Computed values

r2SCAN+rVV10 with HSE06 band edges run on PtTeS/ZrNBr van der Waals heterostructure finished: conduction band step from ZrNBr to PtTeS = -0.834 eV
r2SCAN+rVV10 run on Ca4Bi2O (001) (I4/mmm) with a Nb5Te4 (100) (I4/m) overlayer finished: closest atomic contact across the interface = 3.36 Å, interfacial dipole = 0.191 eV
r2SCAN+rVV10 with HSE06 band edges run on film of SnSe (010) (Cmcm) on SnO2 (110) (P4_2/mnm), coincidence cell 3 finished: valence band step from SnO2 to SnSe = 3.28 eV, conduction band step from SnO2 to SnSe = 0.921 eV
r2SCAN+rVV10 run on ZrN (100) (Fm-3m) with a WB (001) (I4_1/amd) overlayer finished: work of interfacial separation = 3.77 J/m2, closest atomic contact across the interface = 2.23 Å, work function difference (WB minus ZrN) = 2.46 eV
r2SCAN+rVV10 run on GaAs (111)B (F-43m) with a PbTe (111) (Fm-3m) overlayer, coincidence cell 2 finished: work of interfacial separation = 0.916 J/m2, closest atomic contact across the interface = 2.70 Å, interfacial dipole = -1.37 eV
r2SCAN+rVV10 run on BaPdS2 (110) (Cmcm) with a Ti3SiC2 (0001) (P6_3/mmc) overlayer (remark: this method failed a lab check: work of separation) finished: work of interfacial separation = 3.71 J/m2
r2SCAN+rVV10 run on Cmc21 Si2N2O(110) on P-3m1 La2O2S(0001) finished: work of interfacial separation = 2.34 J/m2, closest atomic contact across the interface = 1.64 Å, interfacial dipole = 2.19 eV
r2SCAN+rVV10 run on SrGeS3 (space group P21/c) finished: formation energy from the elements = -1.28 eV atom⁻¹
r2SCAN+rVV10 run on LaGaO3 (110) (Pnma) with a MnPt (101) (P4/mmm) overlayer (remark: this method failed a lab check: work of separation) finished: work of interfacial separation = 1.42 J/m2
r2SCAN+rVV10 with HSE06 band edges run on film of RbAgO (101) (I4/mmm) on BeSe (110) (F-43m), coincidence cell 2 finished: valence band step from BeSe to RbAgO = 0.937 eV, conduction band step from BeSe to RbAgO = 0.482 eV
r2SCAN+rVV10 with HSE06 band edges run on film of ZrO2 (100) (P4_2/nmc) on InSb (110) (F-43m) finished: valence band step from InSb to ZrO2 = -3.53 eV, conduction band step from InSb to ZrO2 = 1.95 eV
r2SCAN+rVV10 run on Pt (111)/Li3PO4 (010) (lithiophosphate type) (remark: this method failed a lab check: a work of adhesion's change between two substrates) finished: contact angle = 130 degrees